At the r²SCAN+rVV10 level, the band of the bend of OH bonded to Si (mixed with the Si-O stretch of OH bonded to Si; motion of the slab's own bonds; the 3rd highest in wavenumber of 3 such; 2 modes per cell) at the reacting site before the step Hf-O-H* + HfCl4 → Hf-O-HfCl3* + HCl (earlier: HfCl4 binds at O-H and loses Cl as HCl, then H2O replaces the grafted group's Cl with OH, releasing HCl (three times)) on α-cristobalite SiO2(101) with 4.9 single silanols per nm² (1.6 nm² cell) (remark: such values missed their lab check in r2SCAN+rVV10) shows an intensity-weighted average harmonic wavenumber of 886 1/cm.